DFT results

According to DFT-r2SCAN, a neutral missing zirconium atom (v_Zr) (site 2 of 3) in Zr6NbC7 (No. 166) (supercell size: 42 atoms) (remark: doubtful: the cell's symmetry or starting geometry may have kept it from a lower structure) has a density of states within about 0.4 eV of the Fermi level of 0.205 states/eV per atom.